{"formula": "TiZn16Ge15As8P24", "sg": "P1, #1", "case": "wavelength: 850, thickness: 1000, diameter: 30, bias: 2, gap: own, bands: semilocal", "xc": "AMSET (on r2SCAN's bands)", "electron mobility in the photodiode [cm²/(V s)]": 59.7, "hole drift mobility in the photodiode [cm²/(V s)]": 300.5}